{"compound": "NaOs(PO4)2", "space_group": "C2/m", "method": "r²SCAN shifted to the HSE06 gap", "calculated excess of the optical onset over the energy gap [eV]": 0.01, "energy at which direct absorption first reaches 10 per micrometre [eV]": 2.89, "coefficient of direct absorption for 589 nm light [per μm]": 0.00, "photovoltaic efficiency limit of a 0.5 μm film from direct optical transitions [%]": 14.6}
{"compound": "orthorhombic RaPbSe2", "space_group": "#25", "method": "r²SCAN+rVV10 shifted to the HSE06 gap", "calculated excess of the optical onset over the energy gap [eV]": 0.09, "energy at which direct absorption first reaches 10 per micrometre [eV]": 2.29, "coefficient of direct absorption for 589 nm light [per μm]": 3.9, "photovoltaic efficiency limit of a 0.5 μm film from direct optical transitions [%]": 26.7}
{"compound": "C20H24Mo2N2O8", "space_group": "P-1", "method": "r²SCAN+rVV10 shifted to the HSE06 gap", "calculated excess of the optical onset over the energy gap [eV]": 0.07, "energy at which direct absorption first reaches 10 per micrometre [eV]": 2.80, "coefficient of direct absorption for 589 nm light [per μm]": 0.00, "photovoltaic efficiency limit of a 0.5 μm film from direct optical transitions [%]": 10.6}
{"compound": "triclinic RaFe2F7", "space_group": "#2", "method": "r²SCAN+U shifted to the HSE06 gap", "calculated excess of the optical onset over the energy gap [eV]": 2.19, "energy at which direct absorption first reaches 10 per micrometre [eV]": 3.52, "coefficient of direct absorption for 589 nm light [per μm]": 0.00, "photovoltaic efficiency limit of a 0.5 μm film from direct optical transitions [%]": 0.5}
{"compound": "monoclinic Na3La2NdTe6", "space_group": "#12", "method": "r²SCAN+rVV10 shifted to the HSE06 gap", "remark": "4f levels left out", "calculated excess of the optical onset over the energy gap [eV]": 0.79, "energy at which direct absorption first reaches 10 per micrometre [eV]": 2.78, "coefficient of direct absorption for 589 nm light [per μm]": 0.00, "photovoltaic efficiency limit of a 0.5 μm film from direct optical transitions [%]": 5.9}
{"compound": "orthorhombic SrCa2Te3", "space_group": "#71", "method": "r²SCAN shifted to the HSE06 gap + SOC", "calculated excess of the optical onset over the energy gap [eV]": 1.01, "energy at which direct absorption first reaches 10 per micrometre [eV]": 3.36, "coefficient of direct absorption for 589 nm light [per μm]": 0.00, "photovoltaic efficiency limit of a 0.5 μm film from direct optical transitions [%]": 2.5}
{"compound": "triclinic C15H10ClNO4S", "space_group": "#2", "method": "r²SCAN+rVV10 shifted to the HSE06 gap", "calculated excess of the optical onset over the energy gap [eV]": 0.11, "energy at which direct absorption first reaches 10 per micrometre [eV]": 2.80, "coefficient of direct absorption for 589 nm light [per μm]": 0.00, "photovoltaic efficiency limit of a 0.5 μm film from direct optical transitions [%]": 7.0}
{"compound": "monoclinic In2RuI8", "space_group": "#12", "method": "r²SCAN+rVV10 shifted to the HSE06 gap", "calculated excess of the optical onset over the energy gap [eV]": 0.32, "energy at which direct absorption first reaches 10 per micrometre [eV]": 3.05, "coefficient of direct absorption for 589 nm light [per μm]": 0.052, "photovoltaic efficiency limit of a 0.5 μm film from direct optical transitions [%]": 14.5}
{"compound": "AgPbSbS3", "space_group": "P21/c", "method": "r²SCAN shifted to the HSE06 gap + SOC", "calculated excess of the optical onset over the energy gap [eV]": 0.19, "energy at which direct absorption first reaches 10 per micrometre [eV]": 1.80, "coefficient of direct absorption for 589 nm light [per μm]": 19, "photovoltaic efficiency limit of a 0.5 μm film from direct optical transitions [%]": 26.4}
{"compound": "HfGeS4", "space_group": "Cmc21", "method": "r²SCAN+rVV10 shifted to the HSE06 gap", "calculated excess of the optical onset over the energy gap [eV]": 0.41, "energy at which direct absorption first reaches 10 per micrometre [eV]": 3.19, "coefficient of direct absorption for 589 nm light [per μm]": 2.0, "photovoltaic efficiency limit of a 0.5 μm film from direct optical transitions [%]": 19.1}
{"compound": "Mn3(P2O7)2", "space_group": "P-1", "method": "r²SCAN+U shifted to the HSE06 gap", "calculated excess of the optical onset over the energy gap [eV]": 0.19, "energy at which direct absorption first reaches 10 per micrometre [eV]": 0.67, "coefficient of direct absorption for 589 nm light [per μm]": 3.5, "photovoltaic efficiency limit of a 0.5 μm film from direct optical transitions [%]": 11.2}
{"compound": "K2BiSbS4", "space_group": "P2/m", "method": "r²SCAN shifted to the HSE06 gap + SOC", "calculated excess of the optical onset over the energy gap [eV]": 0.57, "energy at which direct absorption first reaches 10 per micrometre [eV]": 2.61, "coefficient of direct absorption for 589 nm light [per μm]": 4.7, "photovoltaic efficiency limit of a 0.5 μm film from direct optical transitions [%]": 16.6}
{"compound": "orthorhombic lanthanum tungsten nitride", "space_group": "#40", "method": "r²SCAN shifted to the HSE06 gap", "calculated excess of the optical onset over the energy gap [eV]": 0.13, "energy at which direct absorption first reaches 10 per micrometre [eV]": 3.31, "coefficient of direct absorption for 589 nm light [per μm]": 0.00, "photovoltaic efficiency limit of a 0.5 μm film from direct optical transitions [%]": 12.3}
{"compound": "Rb2Rh2US6", "space_group": "C2/m", "method": "r²SCAN shifted to the HSE06 gap", "calculated excess of the optical onset over the energy gap [eV]": 0.08, "energy at which direct absorption first reaches 10 per micrometre [eV]": 2.59, "coefficient of direct absorption for 589 nm light [per μm]": 2.0, "photovoltaic efficiency limit of a 0.5 μm film from direct optical transitions [%]": 22.5}
{"compound": "rhombohedral YInSe2", "space_group": "#160", "method": "r²SCAN+rVV10 shifted to the HSE06 gap", "calculated excess of the optical onset over the energy gap [eV]": 1.31, "energy at which direct absorption first reaches 10 per micrometre [eV]": 2.38, "coefficient of direct absorption for 589 nm light [per μm]": 0.00, "photovoltaic efficiency limit of a 0.5 μm film from direct optical transitions [%]": 5.3}
{"compound": "orthorhombic EuYAuTe3", "space_group": "#63", "method": "r²SCAN+rVV10 shifted to the HSE06 gap", "calculated excess of the optical onset over the energy gap [eV]": 0.29, "energy at which direct absorption first reaches 10 per micrometre [eV]": 2.52, "coefficient of direct absorption for 589 nm light [per μm]": 8.4, "photovoltaic efficiency limit of a 0.5 μm film from direct optical transitions [%]": 24.3}
{"compound": "monoclinic Tl3Pu2TiTe6", "space_group": "#12", "method": "r²SCAN+rVV10 shifted to the HSE06 gap", "calculated excess of the optical onset over the energy gap [eV]": 0.48, "energy at which direct absorption first reaches 10 per micrometre [eV]": 1.68, "coefficient of direct absorption for 589 nm light [per μm]": 15, "photovoltaic efficiency limit of a 0.5 μm film from direct optical transitions [%]": 18.1}
{"compound": "CsTl2HCl4", "space_group": "Fmm2", "method": "r²SCAN shifted to the HSE06 gap + SOC", "calculated excess of the optical onset over the energy gap [eV]": 0.56, "energy at which direct absorption first reaches 10 per micrometre [eV]": 3.92, "coefficient of direct absorption for 589 nm light [per μm]": 0.00, "photovoltaic efficiency limit of a 0.5 μm film from direct optical transitions [%]": 4.0}
{"compound": "monoclinic Na2Ag2PuSe4", "space_group": "#12", "method": "r²SCAN shifted to the HSE06 gap", "calculated excess of the optical onset over the energy gap [eV]": 0.17, "energy at which direct absorption first reaches 10 per micrometre [eV]": 1.07, "coefficient of direct absorption for 589 nm light [per μm]": 20, "photovoltaic efficiency limit of a 0.5 μm film from direct optical transitions [%]": 24.7}
{"compound": "Li2Cu2NpS4", "space_group": "C2/m", "method": "r²SCAN shifted to the HSE06 gap", "calculated excess of the optical onset over the energy gap [eV]": 0.13, "energy at which direct absorption first reaches 10 per micrometre [eV]": 2.45, "coefficient of direct absorption for 589 nm light [per μm]": 2.0, "photovoltaic efficiency limit of a 0.5 μm film from direct optical transitions [%]": 23.0}
{"compound": "Ca2PbUS6", "space_group": "R3", "method": "r²SCAN+rVV10 shifted to the HSE06 gap", "calculated excess of the optical onset over the energy gap [eV]": 0.31, "energy at which direct absorption first reaches 10 per micrometre [eV]": 2.19, "coefficient of direct absorption for 589 nm light [per μm]": 7.9, "photovoltaic efficiency limit of a 0.5 μm film from direct optical transitions [%]": 21.9}
{"compound": "NaCoSeS", "space_group": "R3m", "method": "r²SCAN shifted to the HSE06 gap", "calculated excess of the optical onset over the energy gap [eV]": 0.73, "energy at which direct absorption first reaches 10 per micrometre [eV]": 2.35, "coefficient of direct absorption for 589 nm light [per μm]": 0.00, "photovoltaic efficiency limit of a 0.5 μm film from direct optical transitions [%]": 10.7}
{"compound": "rhombohedral RbCrS2", "space_group": "#166", "method": "r²SCAN shifted to the HSE06 gap", "calculated excess of the optical onset over the energy gap [eV]": 0.36, "energy at which direct absorption first reaches 10 per micrometre [eV]": 2.99, "coefficient of direct absorption for 589 nm light [per μm]": 0.00, "photovoltaic efficiency limit of a 0.5 μm film from direct optical transitions [%]": 5.8}
{"compound": "Rb2UO2I4", "space_group": "C2/m", "method": "r²SCAN+rVV10 shifted to the HSE06 gap", "calculated excess of the optical onset over the energy gap [eV]": 0.05, "energy at which direct absorption first reaches 10 per micrometre [eV]": 2.80, "coefficient of direct absorption for 589 nm light [per μm]": 0.00, "photovoltaic efficiency limit of a 0.5 μm film from direct optical transitions [%]": 11.9}
{"compound": "orthorhombic BaRh2Ge4S6", "space_group": "#61", "method": "r²SCAN shifted to the HSE06 gap", "calculated excess of the optical onset over the energy gap [eV]": 0.00, "energy at which direct absorption first reaches 10 per micrometre [eV]": 2.40, "coefficient of direct absorption for 589 nm light [per μm]": 3.4, "photovoltaic efficiency limit of a 0.5 μm film from direct optical transitions [%]": 21.3}
{"compound": "PbPuCl6", "space_group": "R-3", "method": "r²SCAN+rVV10 shifted to the HSE06 gap", "calculated excess of the optical onset over the energy gap [eV]": 0.24, "energy at which direct absorption first reaches 10 per micrometre [eV]": 3.58, "coefficient of direct absorption for 589 nm light [per μm]": 0.00, "photovoltaic efficiency limit of a 0.5 μm film from direct optical transitions [%]": 14.0}
{"compound": "Ba4AsS2Br", "space_group": "P2/m", "method": "r²SCAN+rVV10 shifted to the HSE06 gap", "calculated excess of the optical onset over the energy gap [eV]": 0.16, "energy at which direct absorption first reaches 10 per micrometre [eV]": 2.36, "coefficient of direct absorption for 589 nm light [per μm]": 8.1, "photovoltaic efficiency limit of a 0.5 μm film from direct optical transitions [%]": 26.4}
{"compound": "orthorhombic K2AgVSe4", "space_group": "#70", "method": "r²SCAN+rVV10 shifted to the HSE06 gap", "calculated excess of the optical onset over the energy gap [eV]": 0.13, "energy at which direct absorption first reaches 10 per micrometre [eV]": 2.32, "coefficient of direct absorption for 589 nm light [per μm]": 1.5, "photovoltaic efficiency limit of a 0.5 μm film from direct optical transitions [%]": 20.0}
{"compound": "Y6AgSi2S14", "space_group": "P1", "method": "r²SCAN shifted to the HSE06 gap", "calculated excess of the optical onset over the energy gap [eV]": 0.05, "energy at which direct absorption first reaches 10 per micrometre [eV]": 0.89, "coefficient of direct absorption for 589 nm light [per μm]": 12, "photovoltaic efficiency limit of a 0.5 μm film from direct optical transitions [%]": 20.3}
{"compound": "monoclinic LiCa2LaSe4", "space_group": "#10", "method": "r²SCAN+rVV10 shifted to the HSE06 gap", "calculated excess of the optical onset over the energy gap [eV]": 1.00, "energy at which direct absorption first reaches 10 per micrometre [eV]": 3.44, "coefficient of direct absorption for 589 nm light [per μm]": 0.00, "photovoltaic efficiency limit of a 0.5 μm film from direct optical transitions [%]": 3.2}
{"compound": "triclinic Ba4ZnPu3O12", "space_group": "#2", "method": "r²SCAN shifted to the HSE06 gap", "calculated excess of the optical onset over the energy gap [eV]": 0.00, "energy at which direct absorption first reaches 10 per micrometre [eV]": 2.93, "coefficient of direct absorption for 589 nm light [per μm]": 0.00, "photovoltaic efficiency limit of a 0.5 μm film from direct optical transitions [%]": 9.4}
{"compound": "hexagonal Am4OBr6", "space_group": "#186", "method": "r²SCAN+rVV10 shifted to the HSE06 gap", "calculated excess of the optical onset over the energy gap [eV]": 0.55, "energy at which direct absorption first reaches 10 per micrometre [eV]": 2.60, "coefficient of direct absorption for 589 nm light [per μm]": 0.11, "photovoltaic efficiency limit of a 0.5 μm film from direct optical transitions [%]": 12.8}